Calculated properties

When MoTe₄Ti (P4/mmm, tetragonal) (+0.75% biaxial strain in the (001) plane) is calculated with DFT-PBEsol, the cell volume per atom is 25.1 Å3/atom.